Simulation summary

ZrO2 (polar orthorhombic Pca2₁) doped with Be on 3.12% of the cation sublattice and charge-balanced by vacancies on 1.56% of O sites, (111) film, biaxial strain ε = +2%, one Zr31BeO63 quasirandom cell, lowest-lying unconstrained +P to −P path found, 32 f.u. / r2SCAN+rVV10 (remark: not checked against measurements) / energy barrier for polarization reversal 16.0 meV per formula unit
m-ZrO2(-111), clean surface, etch step *OH + *OH → *O + H2O(g) (H2O forming from OH and a neighbouring OH; once the site has reacted with 2 HF), in-plane supercell area: 1.33 nm2 / ωB97M-V//r2SCAN+rVV10 (remark: not checked against measurements; a better way to the gas may need less; the initial surface may have a lower form) / highest overall barrier between any state and a later state, with the desorption step counted 2.95 eV
a 2-atom Ti cluster on bare β-Si3N4(0001), lowest form found, including any reaction with the surface / rev-vdW-DF2 (remark: the same calculation in r2SCAN+rVV10 missed its lab check; it reacts with the surface, and a lower structure may well be missing; the surface is metastable, as it has a lower form) / energy released per atom when isolated adatoms aggregate into the cluster (positive if exothermic) -0.59 eV / formation energy per atom relative to the bulk metal -1.81 eV / mean adsorption energy per atom relative to free atoms (positive = exothermic) 7.19 eV
bilayer of H-WSTe (S-W-Te from the bottom) in AbA CaC stacking, atomic planes listed from the bottom, A/B/C for anions and a/b/c for cations / optB86b-vdW (remark: not checked against measurements; rough, as the gap is nearly or fully closed) / electrostatic potential of the top vacuum region relative to the bottom one 2645.0 mV / ω_shear (rigid layers) 12.4 cm⁻¹ / rigid-layer breathing mode frequency 25.2 cm⁻¹